Simulation summary

With HISS + transition-state theory with r2SCAN prefactors, we obtain for hydrogen interstitial (H_i) in low-density amorphous InGaZnO4, density 5.53 g/cc (S4 (168-atom structural model)) (remark: a learned potential made the glass; the activation energy is too high, to judge by measurements; corrected for the glass's own relaxation) an activation energy for defect diffusion (charge +1, 100–400 °C) of 1.31 eV and a log10 D_0 (cm²/s), q = +1, 100–400 °C of -1.6.